Formula	Space group	Case	Functional	Remark	Result
Ca₃TeO₆	R3̄, rhombohedral	-	HSE	-	magnetic moment per atom 0.00 μB/atom
Zr₃WN₆(110) surface	Cmc2₁, orthorhombic	-	r²SCAN	-	valence band maximum below the vacuum level 5.43 eV
Sr₂₃NiNb₄O₃₂	P1, triclinic	-	r²SCAN	the magnetic order is undecided	magnetic moment per atom 0.03 μB/atom
La8Ir24Ga15As	Cmm2	-	r²SCAN	-	modulus of rigidity (G) 92 GPa; Young's modulus (Y) 236 GPa
Cu₂ZnSnTe₂Se₂	C2, monoclinic	Coᵢ defect	the study of a defect (r²SCAN+rVV10, against HSE06's band edges)	-	defect formation energy at mid-gap under the most favorable growth conditions 1.76 eV; formation energy of the interstitial with the Fermi level at midgap, referenced to the pure element 1.55 eV
Na₁₅Ba₁₂WAs₁₆	P1, triclinic	-	r²SCAN+rVV10	-	maximum magnetic moment on an individual atom 0.41 μ_B; magnetization 0.00 T; magnetic energy difference ΔE = E_other − EFM (lowest-energy other order) -2 meV per magnetic atom
2H β-GaSe	-	Brᵢ defect	the study of a defect in DD-RSH-CAM (with r²SCAN+rVV10's lattice and size correction)	-	depth of the defect donor level below the conduction band edge (DD-RSH-CAM functional) 0.68 eV; defect acceptor ionization energy EA − EV from DD-RSH-CAM 1.71 eV; distance of the deepest charge transition level from the closer band edge, calculated with DD-RSH-CAM 0.68 eV
Li₂FeGaO₄	Pc, monoclinic	-	r²SCAN	-	magnetic moment per atom 0.00 μB/atom
Ba₂Ge₂Te₅	Pna2₁, orthorhombic	-	HSE	-	calculated Eg (direct) 1.43 eV; calculated SOC-corrected band gap 1.30 eV
Ti₄VO₈	P1, triclinic	-	r²SCAN+U	-	K0 111 GPa
TiAg₃(001) surface	Pmmn, orthorhombic	-	r²SCAN	-	work function Φ 4.04 eV
VIr₂Al₈(110) surface	Immm, orthorhombic	-	r²SCAN	-	work function Φ 4.24 eV
ZnGa₂GeN₄	Pmn2₁, orthorhombic	carriers: holes	HSE06 with spin-orbit coupling where it matters, at 300 K	-	m*_DOS,h (HSE06) 2.01 mₑ
ordered Cd₀.₅Zn₀.₅SiAs₂	I4̄, tetragonal	Cu_Zn defect	r²SCAN, against HSE06's band edges	-	acceptor level above the VBM 0.40 eV; deepest defect transition level, from the nearer of the VBM and CBM 0.40 eV
Pt₃Sb(112) surface	I4/mmm, tetragonal	-	r²SCAN	-	work function Φ 4.91 eV
Pb8Zr5Ti3O24	Pm	Cu on Zr's site	the study of a defect (r²SCAN, against HSE06's band edges)	-	defect formation energy at mid-gap under the most favorable growth conditions 0.21 eV